DFT results

formula, case, theory, remark, effective Hubbard correlation energy U of the defect at charge 0 [eV]
interstitially incorporated O close to where the SiO2 film meets the 4H-SiC(1-100) substrate, "0.1 Å into the amorphous SiO2 from interface 2, bonded to 3 Si at charge +2, bonded to 2 Si at charge -2", hybrid DFT (HSE06), one site in one model; includes a wider rearrangement of the stack; its rebonding leaves an atom further out short of a bond; the defect moves or rebonds away from this site; this method missed its lab check, 2.23